Calculated properties

Task: estimate the PBEsol result for NaTlSb2Se4 in C2/m (-1% uniaxial strain along [001]).
Answer: lowest optical phonon at the zone centre (negative if imaginary) 47.59 cm⁻¹

Task: estimate the SevenNet-l3i5 (machine-learned potential) result for L21 AgAuZn2 (ε_biax = +2.4% in the (001) plane).
Answer: lowest optical phonon at the zone centre (negative if imaginary) 76.56 cm⁻¹